First-principles data

Calculations on Hf_W (5-fold site) in triclinic La2W2O9 (1/4 substitution) with r²SCAN yield a M_tot per cell of 2 μ_B and a largest on-site spin moment of 0.671 μ_B.
With HSE, we obtain for Zn_V in MgV2O4 in #141 (1/8 substitution) a M_tot per cell of 1 μ_B and a largest on-site spin moment of 1.836 μ_B.
Calculations on Mo_Se^{0} (next to 2 Mo and 1 W) in a sheet of WMo2Se6 (27-site supercell) with LAK yield a M_tot per cell of 2 μ_B and a largest on-site spin moment of 1.929 μ_B.
Calculations on Au_Se (site 1 of 2) in ε-indium monoselenide in #187 (1/16 substitution) with vdW-DF-C09 (remark: doubtful: the moment doesn't fit the electron count, so bands are partly filled on this k-mesh) yield a M_tot per cell of 0.895 μ_B and a largest on-site spin moment of 0.166 μ_B.
Calculations on As_Se (next to 1 Mn and 2 Pt) in a sheet of MnPt2Se6 (1/18 substitution) with GGA-PBEsol (remark: doubtful: the moment doesn't fit the electron count, so bands are partly filled on this k-mesh) yield a M_tot per cell of 8.5 μ_B and a largest on-site spin moment of 2.953 μ_B.
Calculations on Sb substituting for S (site 2 of 3) in Pb6S5Te in P-3m1 (1 in 15) with GGA-PBEsol (remark: doubtful) yield a M_tot per cell of 0.365 μ_B and a largest on-site spin moment of 0.041 μ_B.
With HSE03, we obtain for P_Ni in LaNiO3 in #167 (1/8 substitution) a M_tot per cell of 9 μ_B and a largest on-site spin moment of 1.510 μ_B.
With GGA-PBEsol, we obtain for N_i^{0} in Y3Sc2InN6 in #164 (36-site supercell) a M_tot per cell of 1 μ_B and a largest on-site spin moment of 0.136 μ_B.